Crystal	Symmetry	Theory	Remark	Formation energy from the elements [eV atom⁻¹]
ordered CdSe₀.₅Te₀.₅	Pmc2₁, no. 26	DFT-LDA	doubtful: it includes the strain energy of another functional's geometry	-0.43